DFT results

| Formula | Symmetry | Case | Method | Mean transverse strain ε_trans [%] |
|---|---|---|---|---|
| MoAsI | R3m | uniaxially strained by +2% along [1-100] | PBE+D3(BJ) | -0.424 |